At the PBEsol level, Mg3HfTiMnN6 (space group #5) shows a total magnetic moment per atom of 0.25 μB/atom.
At the MS0 level, ordered MnSi1.5Ge0.5 (space group #38) shows a total magnetic moment per atom of 0.33 μB/atom.
According to TM, the uranium iron arsenide UFeAs2 (space group #129) has a total magnetic moment per atom of 0.25 μB/atom.
At the LDA level, a (110) slab of Ta-Fe compound TaFe (space group #221) (8.6 Å thick layer) shows a total magnetic moment per atom of 0.08 μB/atom.
According to HSE06, the lanthanum aluminum chromium oxide La6AlCrO2 (space group #225) has a total magnetic moment per atom of 0.43 μB/atom.
At the r2SCAN level, the (110) surface of TiIrCoSi (space group F-43m) (6.3 Å film) (remark: not the ground state) shows a total magnetic moment per atom of 0.21 μB/atom.
At the PBEsol level, the (100) surface of VMn2Al5 (space group I4/mmm) (7.6 Å film) shows a total magnetic moment per atom of 0.67 μB/atom.
At the HSE06 level, TlCuBiCl6 (space group C2) shows a total magnetic moment per atom of 0.11 μB/atom.
At the PBEsol level, the bismuth manganese selenide BiMnSe3 (space group #11) shows a total magnetic moment per atom of 0.59 μB/atom.
According to PBEsol+U, the thallium chromium osmium oxide TlCrOsO6 (space group #149) has a total magnetic moment per atom of 0.34 μB/atom.
According to v2-sregTM, NdTeCl(001) surface (space group #129) (8.0 Å thick layer) has a total magnetic moment per atom of 1.00 μB/atom.
At the SOGGA11 level, Sc3CoRh2Pt6 (space group C2/m) shows a total magnetic moment per atom of 0.16 μB/atom.
At the LDA level, the niobium vanadium sulfide Nb2VS6 (space group #162) shows a total magnetic moment per atom of 0.12 μB/atom.
At the HISS level, a (110) slab of Fe-Rh-Al compound FeRh2Al3 (space group #123) (8.3 Å thick layer) shows a total magnetic moment per atom of 0.39 μB/atom.
At the HSE03 level, an ultrathin sheet of manganese sulfide MnS2 (space group #164) (number of layers: 2) shows a total magnetic moment per atom of 1.00 μB/atom.
According to r2SCAN, MnCo10Ni (space group Pmm2) (remark: doubtful: the result may owe much to the strain of another method's geometry) has a total magnetic moment per atom of 1.74 μB/atom.